With DFT-LDA, we obtain for the (100) facet of LaCuIrGe₂ in #119 (4.2 Å film) a work function of 4.04 eV.
Calculations on a neutral Pt vacancy (V_Pt) (site 2 of 2) in SnPt₃Se₈ in #164 (36-atom cell, from the pure elements) with DFT-LDA (remark: doubtful: it includes the strain energy of another functional's geometry) yield a formation energy of 2.93 eV.
Calculations on MgPb₆S₇ in #12 with HSEsol yield a computed band gap of 1.17 eV.
Calculations on a N-for-O substitution (N_O) (site 2 of 3) in huntite-type EuAl₃B₄O₁₂ (1 in 24) with GGA-PBEsol yield a density of states within about 0.4 eV of the Fermi level of 0.486 states/eV per atom, a spin polarisation near the Fermi level of 78.47 %, a net spin moment of the cell of 11 μB and a largest spin moment on one atom of 6.091 μB.
With HSE06+D3(BJ), we obtain for P substituting for Se (site 3 of 4) in AsSe2 in C2/m (1 in 24) a computed widest gap near the Fermi level of 1.094 eV and a computed gap between filled and empty levels of 0.000 eV.
With SevenNet-l3i5 (machine-learned potential), we obtain for BaSr8Ca4 in I4/m (remark: without LO-TO splitting) a highest zone-center phonon of 118 cm-1.
With r2SCAN meta-GGA, we obtain for YNi₂CuGa₄ in #166 a lattice constant a of 4.064 Å, a lattice constant c of 25.66 Å, a density of 7.450 g/cm³, a mean distance to the nearest neighbour of 2.527 Å and a shortest distance between two atoms of 2.457 Å.
Calculations on Fe₂PtPd in #123 with HISS (remark: doubtful: the run may have ended in a false, metastable or unconverged electronic or spin state) yield a density of states within about 0.2 eV of the Fermi level of 0.331 states/eV per atom, a spin polarisation near the Fermi level of -41.75 % and a largest spin moment on one atom of 3.481 μB.
With HISS+SOC, we obtain for ordered ZnS₀.₄Se₀.₂Te₀.₄ in #160 a computed smallest direct gap of 1.311 eV and a hole mass (harmonic mean over directions) of 0.281 m_e.
Calculations on ordered Sr₀.₅Ca₀.₅CuP in #164 with r2SCAN meta-GGA yield a formation energy of -0.98 eV/atom.
Calculations on a thin film exposing the (0001) face of V₄Mo (about 9 Å thick ({111} on the underlying cubic axes), with Nb for the outermost V) with HSEsol yield a work function of 3.23 eV.
Calculations on MgMnAu₁₄ in #123 with r2SCAN meta-GGA yield a lattice constant a of 5.829 Å and a lattice constant c of 8.176 Å.
Calculations on a neutral Hf-on-Rh antisite in HfRh4Zn2Ga in P4/mmm (32-atom cell) with r2SCAN meta-GGA yield a density of states within about 0.4 eV of the Fermi level of 0.275 states/eV per atom.
With r2SCAN meta-GGA, we obtain for a neutral Te vacancy (site 2 of 2) in Cd5STe4 in I-4m2 (30-atom cell) a mean outward shift of the defect site's first shell of neighbours of -0.423 Å and a largest shift of a host atom of 0.947 Å.
With GGA-PBEsol, we obtain for a neutral Sn vacancy (V_Sn) (site 1 of 2) in Ag₁₂InSn₃ in #123 (32-atom cell) (remark: doubtful) a density of states within about 0.4 eV of the Fermi level of 0.321 states/eV per atom.
With r2SCAN meta-GGA, we obtain for a P-for-O substitution (P_O) (4-fold site) in perovskite YGaO₃ (1 in 24) a net spin moment of the cell of 1 μB and a largest spin moment on one atom of 0.411 μB.
With r2SCAN meta-GGA, we obtain for the (110) facet of Y₅SbBi₄ in #87 (13.9 Å film) a mean distance to the nearest neighbour of 3.059 Å, a distance between the film's outermost nuclei of 12.99 Å and a shortest distance between two atoms of 2.954 Å.
With HSE06 hybrid DFT, we obtain for ordered Ga₀.₇₅In₀.₂₅As₀.₈₇₅Sb₀.₁₂₅ in #8 a computed band gap of 0.76 eV.
Calculations on CaMgN₁₂ in #22 with WC yield a volume of 12.3 Å³/atom.
Calculations on a two-dimensional crystal of PtS₂ in #186 (1 layer) with LDA (VWN) yield a computed smallest direct gap of 1.855 eV.
Calculations on Ba₄Mg₂AsO₅ in #1 (far pair) with PET-OMat-S (machine-learned potential) yield an interaction energy of the pair (negative for attraction) of -2.637 eV.
Calculations on a Mn-for-Si substitution (Mn_Si) (site 1 of 2) in Fe2P-type Pd₂Si (16.7% Mn) with optB86b-vdW yield a density of states within about 0.4 eV of the Fermi level of 0.347 states/eV per atom, a spin polarisation near the Fermi level of 8.97 %, a net spin moment of the cell of 4.622 μB and a largest spin moment on one atom of 3.900 μB.
Calculations on a neutral Sc antisite on the Y site (Sc_Y) in YScInN₃ in #44 (30-atom cell) with HSEsol yield a computed widest gap near the Fermi level of 2.212 eV and a computed gap between filled and empty levels of 2.212 eV.
Calculations on a neutral Cl vacancy in Pd2OCl2 in I41/amd (30-atom cell) with r²SCAN+rVV10 yield a net spin moment of the cell of 1 μB and a largest spin moment on one atom of 0.220 μB.